First-principles data

* hexagonal lanthanum chloride: DFT (PBEsol) compression modulus 36 GPa [expt.: bulk modulus 30.1 GPa]
* AlTi2C MAX phase, at 10 GPa: DFT (PBEsol) cell length a 2.980 Å, lattice constant c 13.34 Å, D_calc 4.363 g cm⁻³, average nearest-neighbor distance 2.244 Å, d_min(Ti–first shell) 2.062 Å, maximum first-shell Ti–neighbour separation r_max 2.062 Å [expt.: AlTi2C (P63/mmc) at ambient pressure: a = 3.058, c = 13.649 Å (polycrystal), density 4.11 g/cm³]
* SnGeSSe in R3m, +3% biaxial strain in the (0001) plane, other dimensions held: revPBE theoretical bandgap energy 0.25 eV
* Ruddlesden-Popper barium orthostannate in I4/mmm, at 1.5 GPa: PET-MAD-S 1.6 (machine-learned potential) orientation-averaged phonon thermal conductivity at room temperature 6.956 W/m·K, κph(300 K) perpendicular to the c axis 7.658 W/m·K, lattice contribution to the c-axis thermal conductivity at room temperature 5.553 W/m·K, average lattice thermal conductivity of the isotopically pure crystal at room temperature 7.008 W/m·K